Calculated properties

crystal	space group	functional	result
BiInSe3	#62	r2SCAN+rVV10	In quadrupolar coupling constant C_Q (absolute value) 132 MHz; highest In NQR frequency 21.2 MHz
La2CoNi3Ge4	#115	r2SCAN meta-GGA	Co quadrupolar coupling constant C_Q (absolute value) 20.6 MHz; highest Co NQR frequency 4.41 MHz
Hf3FeGa3Ge2	#189	r2SCAN meta-GGA	Ge quadrupolar coupling constant C_Q (absolute value) 32.0 MHz; highest Ge NQR frequency 5.34 MHz
ScMoMn	#74	r2SCAN meta-GGA	Mo quadrupolar coupling constant C_Q (absolute value) 5.31 MHz; highest Mo NQR frequency 1.54 MHz; EFG tensor eigenvalue V_zz for Mn -3.15 ×10²¹ V/m²; EFG asymmetry parameter η at the Mn site 0.20; Mn quadrupolar coupling constant C_Q (absolute value) 25.1 MHz; highest Mn NQR frequency 7.49 MHz
Ti2VCuN	#123	r2SCAN meta-GGA	V quadrupolar coupling constant C_Q (absolute value) 12.0 MHz; highest V NQR frequency 2.57 MHz; EFG tensor eigenvalue V_zz for Cu -0.86 ×10²¹ V/m²; EFG asymmetry parameter η at the Cu site 0.00; Cu quadrupolar coupling constant C_Q (absolute value) 4.58 MHz; highest Cu NQR frequency 2.29 MHz
Hf10NbAlSb4	#97	r2SCAN meta-GGA	Al quadrupolar coupling constant C_Q (absolute value) 4.53 MHz; highest Al NQR frequency 1.36 MHz; EFG tensor eigenvalue V_zz for Sb 14.1 ×10²¹ V/m²; EFG asymmetry parameter η at the Sb site 0.75; Sb quadrupolar coupling constant C_Q (absolute value) 185 MHz; highest Sb NQR frequency 50.9 MHz
Rb3Ti3P7S25	P63	r2SCAN+rVV10	Ti quadrupolar coupling constant C_Q (absolute value) 8.75 MHz; highest Ti NQR frequency 1.83 MHz
BiScTe3	R3m	r2SCAN+rVV10	Sc quadrupolar coupling constant C_Q (absolute value) 1.16 MHz; highest Sc NQR frequency 0.248 MHz
Ba2MgGa2	#71	r2SCAN meta-GGA	Mg quadrupolar coupling constant C_Q (absolute value) 13.5 MHz; highest Mg NQR frequency 3.74 MHz; EFG tensor eigenvalue V_zz for Ga 3.83 ×10²¹ V/m²; EFG asymmetry parameter η at the Ga site 0.24; Ga quadrupolar coupling constant C_Q (absolute value) 15.8 MHz; highest Ga NQR frequency 7.99 MHz
In2(N2H6)F8·2H2O	#2	r2SCAN+rVV10	In quadrupolar coupling constant C_Q (absolute value) 61.8 MHz; highest In NQR frequency 9.93 MHz; EFG tensor eigenvalue V_zz for O -11.8 ×10²¹ V/m²; EFG asymmetry parameter η at the O site 0.63; O quadrupolar coupling constant C_Q (absolute value) 7.31 MHz; highest O NQR frequency 2.06 MHz
Ti6CoAs2	P-62m	r2SCAN meta-GGA	As quadrupolar coupling constant C_Q (absolute value) 7.14 MHz; highest As NQR frequency 3.58 MHz
Mg2Al3CrS8	R-3m	r2SCAN meta-GGA	Al quadrupolar coupling constant C_Q (absolute value) 1.11 MHz; highest Al NQR frequency 0.332 MHz; EFG tensor eigenvalue V_zz for Cr -0.61 ×10²¹ V/m²; EFG asymmetry parameter η at the Cr site 0.00; Cr quadrupolar coupling constant C_Q (absolute value) 2.22 MHz; highest Cr NQR frequency 1.11 MHz
BaPd2Si	P63/mmc	r2SCAN meta-GGA	Pd quadrupolar coupling constant C_Q (absolute value) 159 MHz; highest Pd NQR frequency 47.7 MHz; EFG tensor eigenvalue V_zz for Si 2.94 ×10²¹ V/m²; EFG asymmetry parameter η at the Si site 0.00
Ba2NiZnN	#123	r2SCAN meta-GGA	Zn quadrupolar coupling constant C_Q (absolute value) 9.32 MHz; highest Zn NQR frequency 2.80 MHz
KMg2ReN4	Pmn21	r2SCAN meta-GGA	Mg quadrupolar coupling constant C_Q (absolute value) 6.49 MHz; highest Mg NQR frequency 1.94 MHz; EFG tensor eigenvalue V_zz for Re -20.1 ×10²¹ V/m²; EFG asymmetry parameter η at the Re site 0.33; Re quadrupolar coupling constant C_Q (absolute value) 945 MHz; highest Re NQR frequency 278 MHz
Zr2TaAl2	#127	r2SCAN meta-GGA	Ta quadrupolar coupling constant C_Q (absolute value) 1399 MHz; highest Ta NQR frequency 300 MHz; EFG tensor eigenvalue V_zz for Al 1.09 ×10²¹ V/m²; EFG asymmetry parameter η at the Al site 0.67; Al quadrupolar coupling constant C_Q (absolute value) 3.86 MHz; highest Al NQR frequency 1.08 MHz
Th3As2N2	#12	r2SCAN meta-GGA	N quadrupolar coupling constant C_Q (absolute value) 0.346 MHz; highest N NQR frequency 0.326 MHz
MgCu2Si	Cmcm	r2SCAN meta-GGA	Cu quadrupolar coupling constant C_Q (absolute value) 12.8 MHz; highest Cu NQR frequency 6.48 MHz; EFG tensor eigenvalue V_zz for Si 1.44 ×10²¹ V/m²; EFG asymmetry parameter η at the Si site 0.51
ordered Ba0.5Sr0.5Ga	#123	r2SCAN meta-GGA	Sr quadrupolar coupling constant C_Q (absolute value) 27.7 MHz; highest Sr NQR frequency 4.62 MHz; EFG tensor eigenvalue V_zz for Ga -1.36 ×10²¹ V/m²; EFG asymmetry parameter η at the Ga site 0.00; Ga quadrupolar coupling constant C_Q (absolute value) 5.60 MHz; highest Ga NQR frequency 2.80 MHz
Cs2V2O6·H2O	Pbcm	r2SCAN meta-GGA	H quadrupolar coupling constant C_Q (absolute value) 0.251 MHz; highest H NQR frequency 0.195 MHz
Ca2CuN2	#139	r2SCAN meta-GGA	Cu quadrupolar coupling constant C_Q (absolute value) 66.8 MHz; highest Cu NQR frequency 33.4 MHz; EFG tensor eigenvalue V_zz for N -0.81 ×10²¹ V/m²; EFG asymmetry parameter η at the N site 0.00; N quadrupolar coupling constant C_Q (absolute value) 0.400 MHz; highest N NQR frequency 0.300 MHz
BaPdPtGa2	I-4m2	r2SCAN meta-GGA	Pd quadrupolar coupling constant C_Q (absolute value) 83.3 MHz; highest Pd NQR frequency 25.0 MHz; EFG tensor eigenvalue V_zz for Ga -3.66 ×10²¹ V/m²; EFG asymmetry parameter η at the Ga site 0.63; Ga quadrupolar coupling constant C_Q (absolute value) 15.2 MHz; highest Ga NQR frequency 8.07 MHz
primitive tetragonal YRh4B4	-	r2SCAN meta-GGA	B quadrupolar coupling constant C_Q (absolute value) 0.414 MHz; highest B NQR frequency 0.216 MHz
BaCa2Cu2Ge2	#166	r2SCAN meta-GGA	Ca quadrupolar coupling constant C_Q (absolute value) 2.16 MHz; highest Ca NQR frequency 0.464 MHz; EFG tensor eigenvalue V_zz for Cu 8.48 ×10²¹ V/m²; EFG asymmetry parameter η at the Cu site 0.00; Cu quadrupolar coupling constant C_Q (absolute value) 45.1 MHz; highest Cu NQR frequency 22.6 MHz
Cr5GeB2	I4/mcm	r2SCAN meta-GGA	B quadrupolar coupling constant C_Q (absolute value) 0.494 MHz; highest B NQR frequency 0.256 MHz
Nb2Co	#140	r2SCAN meta-GGA	Co quadrupolar coupling constant C_Q (absolute value) 7.07 MHz; highest Co NQR frequency 1.52 MHz
YAg2IO6	#148	r2SCAN meta-GGA	I quadrupolar coupling constant C_Q (absolute value) 11.7 MHz; highest I NQR frequency 3.51 MHz; EFG tensor eigenvalue V_zz for O 14.1 ×10²¹ V/m²; EFG asymmetry parameter η at the O site 0.17; O quadrupolar coupling constant C_Q (absolute value) 8.73 MHz; highest O NQR frequency 2.60 MHz
BaMgSiS4	P21/m	r2SCAN meta-GGA	Mg quadrupolar coupling constant C_Q (absolute value) 5.99 MHz; highest Mg NQR frequency 1.66 MHz; EFG tensor eigenvalue V_zz for Si -1.55 ×10²¹ V/m²; EFG asymmetry parameter η at the Si site 0.82
CoNi2AuN	#123	r2SCAN meta-GGA	Ni quadrupolar coupling constant C_Q (absolute value) 20.1 MHz; highest Ni NQR frequency 10.6 MHz; EFG tensor eigenvalue V_zz for N -1.32 ×10²¹ V/m²; EFG asymmetry parameter η at the N site 0.00; N quadrupolar coupling constant C_Q (absolute value) 0.653 MHz; highest N NQR frequency 0.490 MHz
Y2FeZn	#123	r2SCAN meta-GGA	Zn quadrupolar coupling constant C_Q (absolute value) 4.81 MHz; highest Zn NQR frequency 1.44 MHz
MgRuGe4	I4/mcm	r2SCAN meta-GGA	Ru quadrupolar coupling constant C_Q (absolute value) 6.89 MHz; highest Ru NQR frequency 2.07 MHz; EFG tensor eigenvalue V_zz for Ge 6.39 ×10²¹ V/m²; EFG asymmetry parameter η at the Ge site 0.98; Ge quadrupolar coupling constant C_Q (absolute value) 30.3 MHz; highest Ge NQR frequency 4.63 MHz
SrAl2Se2S2	#66	r2SCAN+rVV10	Al quadrupolar coupling constant C_Q (absolute value) 4.08 MHz; highest Al NQR frequency 1.20 MHz; EFG tensor eigenvalue V_zz for Se -11.7 ×10²¹ V/m²; EFG asymmetry parameter η at the Se site 0.61; EFG tensor eigenvalue V_zz for S -4.75 ×10²¹ V/m²; EFG asymmetry parameter η at the S site 0.69